[PET-MAD-S 1.6+D3(BJ) (machine-learned potential)] monoclinic Bi2Sb2STe5 (Cm), V_Sb^× center (site 1 of 2), 30-atom cell, chemical potentials of the pure elements: defect formation energy = 2.01 eV
[r²SCAN] Nb2O5, V_Nb^× center (5-fold site) in a sheet, O-rich environment, 28 atoms per supercell: defect formation energy = 4.91 eV